Simulation summary

r2SCAN+rVV10 run on densified form of amorphous SiO2, one He atom, at the TS, bottleneck of one cell, ring = 8 Si + 8 O, d(bottleneck center–nearest atom) = 1.91 Å in the unperturbed host, guest–host d_min = 2.16 Å for He···O (remark: the glass is a bond-switching model) finished: Bader charge of He = -0.02 e, largest displacement of an atom of the glass = 0.27 Å, strain energy of the glass = 0.13 eV